First-principles data

C$_{2}$GaMo$_{2}$Ti (P6$_{3}$/mmc) was studied in DFT (LDA), where its E$_{f}$ equals -0.54 eV atom⁻¹.
Within SOGGA, TaNb2Au6In3 (Cmmm) is found to have a volume of 17.8 A^3/atom.
Within rev-vdW-DF2, BaPdSiSr (R3m) is found to have a volume of 34.5 A^3/atom.
AlMg$_{2}$Sn (I4/mmm) was studied in DFT (LDA), where its electronic density of states near the Fermi level (within about 0.2 eV) equals 0.388 states/eV per atom and its average v$_{F}$ equals 12.46 10⁵ m/s.
Within SevenNet-l3i5 (machine-learned potential), InPtTi$_{2}$ (P4/mmm) is found to have a volume of 17.5 A^3/atom.
fluorite-type CoSi2 (Fm-3m) (+2% biaxial strain in the (111) plane, other dimensions held) was studied in DFT (LDA), where its ρλ figure of merit for basal-plane transport equals 9.398 10⁻¹⁶ Ω m², its product of resistivity and electron mean free path along the c direction equals 9.231 10⁻¹⁶ Ω m², its elastic strain energy equals 13.90 meV atom⁻¹ and its average in-plane stress (tensile positive) equals 8.659 GPa.
Ba2LaTaO6 (C2/m) was studied in r2SCAN+D3(BJ)+SOC, where its volume equals 16.0 A^3/atom.
Within hybrid DFT (HSE06), FrS$_{2}$Sc (P6$_{3}$/mmc) (in the FrScSe$_{2}$ lattice) is found to have a theoretical band-gap energy of 2.74 eV.
Within DFT (r2SCAN), RhCu (P4/nmm) is found to have a Debye temperature from elastic wave velocities of 405.5 K.
Within DFT (r2SCAN), rock-salt PbTe (Fm-3m) (+1.5% uniaxial strain along [110]) is found to have an elastic strain energy of 1.178 meV atom⁻¹ and a uniaxial stress (tension positive) of 0.725 GPa.
Within PBEsol+DMFT, CoCuRuW (Pmmm) is found to have a largest paramagnetic-state d-shell local moment at long times of 0.128 μB, a maximum equal-time d-shell moment of 1.492 μB and a quasiparticle mass enhancement of 1.212.
AlGaS$_{2}$Se (Cm) (-0.5% (100) biaxial strain) was studied in SG4, where its frequency of the lowest Γ-point optical mode (negative values denote imaginary frequencies) equals 80.54 1/cm, its mean clamped-ion dielectric constant equals 6.168 and its orientationally averaged refractive index in the long-wavelength limit equals 2.484.
herzenbergite (SSn) (-1.2% (010) biaxial strain) was studied in DFT (r2SCAN), where its frequency of the lowest Γ-point optical mode (negative values denote imaginary frequencies) equals 41.56 1/cm, its lattice thermal conductivity (κ$_{xx}$ + κ$_{yy}$ + κ$_{zz}$)/3 at 300 K equals 2.625 W/m-K and its isotopically pure lattice thermal conductivity κ$_{pure}$ at 300 K, averaged over x, y and z equals 2.693 W/m-K. In the lab, unstrained SSn (Pnma) shows a thermal conductivity of 3.03 W/(m K) (single crystal, 298 K, lattice part, before Se alloying).
Within r2SCAN+SOC, WV3C4 (Pmm2) is found to have an electronic density of states near the Fermi level (within about 0.2 eV) of 0.847 states/eV per atom.
Within hybrid DFT (HSE06), ordered Zn$_{0.5}$Cd$_{0.5}$S$_{0.25}$Te$_{0.75}$ (C2) (remark: without LO-TO splitting) is found to have a top zone-centre optical mode of 278 1/cm.
Within DFT-PBEsol, AgBeCuSnTe$_{4}$ (I$\bar{4}$) is found to have a K$_{0}$ of 52 GPa.